Simulation summary

Formula  Case  Method  Remark  NQCC C_Q for ¹⁷O [MHz]  Quadrupolar asymmetry parameter ηQ
amorphous InGaZnO4 of low density (5.53 g/cm³)  O atom (bonded to 3 In and 1 Zn; 3.86 Å from the defect) at interstitial H (charge -1; as a hydroxyl; nearest metals In at 2.6 Å, Ga at 2.6 Å, Ga at 3.1 Å, In at 3.3 Å and Ga at 3.4 Å)  r2SCAN  such values missed their lab check; a learned potential made the glass; metals trap two of the electrons, and in HSE06 such forms are almost never as stable as charge +1  3.65  0.44